{"formula": "bare Cu(111)", "case": "reaction C8H18O3P* → C8H17* + HO3P* at a full inhibitor layer of octylphosphonic acid (bound by OctPO3H2 → PC8H18O3* + ½ H2; 5.4 per nm²), 1.48 nm² cell", "xc": "r²SCAN+rVV10", "remark": "a surface atom is also pulled from its site; an unconfirmed saddle; other bonds change too", "Bader charge of the reacting Cu atom at the transition state [e]": 0.62, "Bader charge of the reacting C atom at the transition state [e]": -0.19, "Bader charge of the reacting P atom at the transition state [e]": 2.96}